α-quartz SiO2 in P3221, Al on Si's site next to interstitial F, charge +1, spin 1/2, about C1 symmetry, nucleus: O with 1 Si at 1.66 Å and 1 Al at 1.74 Å, with the most spin by PBEsol on HSE06 geometries (remark: a lower, rearranged state exists; HSE06, which gave the structure, may spread the hole too far) → a_iso(¹⁷O) -11.9 MHz, uniaxial hyperfine constant b of the oxygen-17 nucleus (A∥ = a + 2b) -50.0 MHz, spin-up minus spin-down electron count in the atom's Voronoi cell 0.328 electrons
monoclinic hafnium oxide in P2₁/c, no. 14, (F_{O}–Al_{Hf}) defect complex, charge +1, spin 1/2, on the O site with 3 Hf at a mean 2.08 Å, about C1 symmetry, nucleus: O with 3 Hf at 2.12 to 2.21 Å and 1 O at 2.40 Å, with the most spin by DD-PBE0 on HSE06 geometries (remark: a lower, rearranged state exists) → a_iso(¹⁷O) -50.7 MHz, uniaxial hyperfine constant b of the oxygen-17 nucleus (A∥ = a + 2b) -109 MHz, ¹⁷O quadrupolar coupling constant CQ -11.5 MHz, spin-up minus spin-down electron count in the atom's Voronoi cell 0.699 electrons
α-alumina, Wᵢ defect, charge +1, spin 1/2, about Ci symmetry, nucleus: O with 4 Al at 1.86 to 2.22 Å and 1 W at 2.13 Å, 2.13 Å from the atom with the most spin, mean of 2 alike by PBEsol on HSE06 geometries → a_iso(¹⁷O) -0.79 MHz, uniaxial hyperfine constant b of the oxygen-17 nucleus (A∥ = a + 2b) -6.21 MHz, ¹⁷O quadrupolar coupling constant CQ -1.47 MHz, spin-up minus spin-down electron count in the atom's Voronoi cell 0.053 electrons